DFT results

ordered Zr0.8Ti0.2In in P4/mmm, tetragonal / HSE06 (remark: doubtful: it includes the strain energy of another functional's geometry) / formation energy from the elements -0.37 eV per atom